Computed values

non-crystalline InGaZnO<sub>4</sub> formed by cooling at 3 kelvin per picosecond, Zn atom (bonded to 4 O at 1.98 to 2.10 Å), melt-quench model no. 4, without defects by HSE06 on r²SCAN geometries (remark: such values missed their lab check; a learned potential made the glass) => QCC C_Q for Zn-67 -23.8 MHz